DFT results

compound; space group; system; functional; result
Ba3Sc2TiO8 (barium scandium titanium oxide); C2/m, No. 12; non-spin-polarized; r²SCAN; formation energy -3.39 eV atom⁻¹
Ba3BiP; P21/c; -; r²SCAN+rVV10; "elastic shear modulus 12 GPa; modulus of elasticity 31 GPa"
La5Te7 (lanthanum telluride); P-1, No. 2; -; r²SCAN+rVV10; "elastic shear modulus 18 GPa; modulus of elasticity 46 GPa"
intermetallic Y2GaSn(20-1) surface; P21/m, No. 11; -; PBEsol; E_surf 1.18 J m⁻²